Calculations on a neutral N atom on Si's site in Br-terminated Si(001)-(2×1) (2.36 nm² supercell) with r²SCAN+rVV10 yield a mean N–host bond length in the ninth atomic layer of 1.84 Å and a mean N–host bond length in the top atomic layer, without that site's Br of 1.81 Å. Calculations on a neutral N atom on Ge's site in Cl-terminated Ge(001)-(2×1) (1.28 nm² supercell) with r²SCAN+rVV10 yield an average bond length between N in the outermost atomic layer and its host neighbors of 2.12 Å, a mean nearest-neighbour N–host distance in the third atomic layer, below a dimer row of 2.09 Å, an average length of the N–host bonds in the fourth atomic layer, directly beneath a dimer row of 2.09 Å, an average N–host bond length for N in the sixth atomic layer of 2.12 Å, a mean N–host bond length in the ninth atomic layer of 2.13 Å and a mean N–host bond length in the top atomic layer, without that site's Cl of 1.92 Å.